DFT results

[r2SCAN+rVV10 with HSE06 band edges] F-43m InP(111)B with a P-3m1 Pr2O2S(0001) overlayer (remark: 4f levels left out): valence band lineup (film measured from the substrate) = -0.635 eV, conduction band lineup (film measured from the substrate) = 1.86 eV
[r2SCAN+rVV10 with HSE06 band edges] Pnma BaCO3(101) with an I4_1/a CaWO4(001) overlayer: valence band lineup (film measured from the substrate) = -0.287 eV, conduction band lineup (film measured from the substrate) = -0.971 eV